DFT results

elementary step Al(CH3CH(CH2)CH3)2Cl* → Al(CH3CH(CH2)CH3)Cl* + CH3CH(CH2)CH3* on the Al termination of γ-TiAl(110) / optB88-vdW//rev-vdW-DF2 (remark: the same calculation in rev-vdW-DF2 missed its lab check; no saddle, as the path falls straight to the products; the top lies below the separated reactants or products) / activation energy along the proposed path, from the adsorbed reactant -0.11 eV / apparent barrier along the proposed path, referenced to the gas-phase reactant -1.68 eV
the reaction Al(CH3CH(CH2)CH3)Cl* → Al(CH3CH(CH2)CH3)* + Cl* on Al/Ni-terminated NiAl(110) / r²SCAN+rVV10//rev-vdW-DF2 (remark: the same calculation in rev-vdW-DF2 missed its lab check; no saddle was found on the path) / activation energy along the proposed path, from the adsorbed reactant 0.34 eV
Ir(111) surface step O3(a) → O2(a) + O(a) (1.2 MeCp/nm² preadsorbed), slab cell with a surface area of 1.61 nm² / rev-vdW-DF2 (remark: this method missed its lab check on clean surfaces' barriers; an adsorbed state may be short-lived; it may split as it lands; no saddle, as the path falls straight to the products; the top lies below the separated reactants or products) / activation energy along the proposed path, from the adsorbed reactant -0.05 eV
Al(CH3)F(ads) → AlF(ads) + CH3(ads) on Mo(110) / optB88-vdW//rev-vdW-DF2 (remark: the same calculation in rev-vdW-DF2 missed its lab check; no saddle, as the path falls straight to the products) / activation energy along the proposed path, from the adsorbed reactant 0.14 eV
the reaction Al(CH3)2F* → Al(CH3)F* + CH3* on W(110) / RPBE//rev-vdW-DF2 (remark: a bond is so stretched that an adsorbate may be little more than its pieces; no saddle, as the path falls straight to the products; the top lies below the separated reactants or products) / activation energy along the proposed path, from the adsorbed reactant -0.20 eV
dissociation step Al(CH3CH(CH2)CH3)2Cl(ad) → Al(CH3CH(CH2)CH3)2(ad) + Cl(ad) on the Al/Sc-terminated Al3Sc(111) slab / r²SCAN+rVV10//rev-vdW-DF2 (remark: the same calculation in rev-vdW-DF2 missed its lab check; no saddle, as the path falls straight to the products) / activation energy along the proposed path, from the adsorbed reactant 0.19 eV / apparent barrier along the proposed path, referenced to the gas-phase reactant -1.77 eV
the reaction Al(C2H5)2(CH3)* → Al(C2H5)2* + CH3* on Al-terminated Al3Ta(110) / optB88-vdW//rev-vdW-DF2 (remark: the same calculation in rev-vdW-DF2 missed its lab check; no saddle, as the path falls straight to the products; the top lies below the separated reactants or products) / activation energy along the proposed path, from the adsorbed reactant 0.04 eV / apparent barrier along the proposed path, referenced to the gas-phase reactant -1.27 eV
reaction Al(CH3CH(CH2)CH3)Cl2* → AlCl2* + CH3CH(CH2)CH3* on Al/Co-terminated CoAl(110) / r²SCAN+rVV10//rev-vdW-DF2 (remark: the same calculation in rev-vdW-DF2 missed its lab check; no saddle, as the path falls straight to the products; the slab's lower magnetic state isn't used) / activation energy along the proposed path, from the adsorbed reactant 0.02 eV / apparent barrier along the proposed path, referenced to the gas-phase reactant -2.16 eV
reaction NO* → N* + O* on Si-terminated ZrSi2(021) (axes c < a < b) / rev-vdW-DF2 (remark: this method missed its lab check; the surface itself rearranges; no saddle was found on the path) / activation energy along the proposed path, from the adsorbed reactant 0.18 eV
cleavage of adsorbed SiH2Cl2 into adsorbed SiHCl2 and one H adatom on the Si-terminated (021) face of TiSi2 in the C49 structure (lattice constants ordered a < c < b) / rev-vdW-DF2 (remark: this method missed its lab check; no saddle was found on the path) / activation energy along the proposed path, from the adsorbed reactant 0.04 eV / apparent barrier along the proposed path, referenced to the gas-phase reactant -0.29 eV
reaction CH2C* → CH2* + C* on Si-terminated hexagonal MoSi2(10-11) / RPBE//rev-vdW-DF2 (remark: no saddle was found on the path) / activation energy along the proposed path, from the adsorbed reactant 1.60 eV
the reaction Rh(CH2CHCH2)3* → Rh(CH2CHCH2)2* + CH2CHCH2* on Rh(111) precovered with 5.7 NH per nm², 1.57 nm² cell / RPBE//rev-vdW-DF2 (remark: no saddle, and the path may rise further; the reactant is unbound in this method, so this means little) / activation energy along the proposed path, from the adsorbed reactant 1.61 eV
Rh(CH2CHCH2)3* decomposition to Rh(CH2CHCH2)2* + CH2CHCH2* on an Si-terminated MnP-type RhSi(011) slab with axes labelled so that b < a < c / r²SCAN+rVV10//rev-vdW-DF2 (remark: the same calculation in rev-vdW-DF2 missed its lab check; no saddle, and the path may rise further) / activation energy along the proposed path, from the adsorbed reactant 0.31 eV / apparent barrier along the proposed path, referenced to the gas-phase reactant -1.20 eV
the reaction Co(CH2CHCH2)* → Co* + CH2CHCH2* on Co(0001) / RPBE//rev-vdW-DF2 (remark: no saddle, as the path falls straight to the products) / activation energy along the proposed path, from the adsorbed reactant 0.55 eV
Ta(NH2)I3(ads) → Ta(NH)I3(ads) + H(ads) on ε-TaN(10-11) (N termination) / rev-vdW-DF2 (remark: this method missed its lab check; the barrier may be far too high, as the path may not begin at the reactant's lowest pose; no saddle was found on the path; a reactant or product has no intact minimum; further bonds break past the saddle) / activation energy along the proposed path, from the adsorbed reactant 0.69 eV
Br atom transfer from adsorbed SiH2Br to the Si-terminated NbSi2(10-12) surface, leaving SiH2* / rev-vdW-DF2 (remark: this method missed its lab check; no saddle, as the path falls straight to the products) / activation energy along the proposed path, from the adsorbed reactant 0.17 eV
splitting of surface-bound HBr into adsorbed bromine and hydrogen atoms on Si-terminated Mo5Si3(110) / rev-vdW-DF2 (remark: this method missed its lab check; no saddle was found on the path) / activation energy along the proposed path, from the adsorbed reactant 0.00 eV / apparent barrier along the proposed path, referenced to the gas-phase reactant -0.31 eV
the reaction Al(CH3CH(CH2)CH3)2(acac)* → Al(CH3CH(CH2)CH3)2* + acac* on Al/Ir-terminated IrAl(110), acac: acetylacetonate / r²SCAN+rVV10//rev-vdW-DF2 (remark: the same calculation in rev-vdW-DF2 missed its lab check; an earlier saddle may be higher; no saddle, and the path may rise further) / activation energy along the proposed path, from the adsorbed reactant 0.38 eV / apparent barrier along the proposed path, referenced to the gas-phase reactant -1.90 eV
reaction Al(Me-amd)(CH3)* → Al(Me-amd)* + CH3* on Ru(0001), Me-amd: N,N'-dimethylacetamidinate / optB88-vdW//rev-vdW-DF2 (remark: the same calculation in rev-vdW-DF2 missed its lab check; no saddle, as the path falls straight to the products) / activation energy along the proposed path, from the adsorbed reactant 0.52 eV
the reaction Ru(acac)* → Ru* + acac* on Al-terminated RuAl(100), acac: acetylacetonate / optB88-vdW//rev-vdW-DF2 (remark: the same calculation in rev-vdW-DF2 missed its lab check; no saddle, and the path may rise further; the top lies below the separated reactants or products) / activation energy along the proposed path, from the adsorbed reactant 0.22 eV
the reaction NiF2* → NiF* + F* on Ni-terminated δ-Ni2Si(100) (axes b < a < c) / rev-vdW-DF2 (remark: this method missed its lab check; a pose with a barely broken bond is lower; no saddle, as the path falls straight to the products) / activation energy along the proposed path, from the adsorbed reactant 0.01 eV
Cl atom transfer from adsorbed Ti(CH3)Cl2 to the Al-terminated Al3Ti(110) surface, leaving Ti(CH3)Cl* / optB88-vdW//rev-vdW-DF2 (remark: the same calculation in rev-vdW-DF2 missed its lab check; no saddle was found on the path) / activation energy along the proposed path, from the adsorbed reactant 0.39 eV
the reaction Mo(NH2)I4* → Mo(NH2)I3* + I* on Mo/N-terminated β-Mo2N(001) / r²SCAN+rVV10//rev-vdW-DF2 (remark: the same calculation in rev-vdW-DF2 missed its lab check; may include the slab's own magnetism; no saddle, as the path falls straight to the products; the top lies below the separated reactants or products) / activation energy along the proposed path, from the adsorbed reactant -0.20 eV
surface reaction SiFI3* → SiFI2* + I* on the Si-terminated IrSi(011) surface (axes b < a < c) / RPBE//rev-vdW-DF2 (remark: no saddle, as the path falls straight to the products; the reactant is unbound in this method, so this means little; the top lies below the separated reactants or products) / activation energy along the proposed path, from the adsorbed reactant -0.02 eV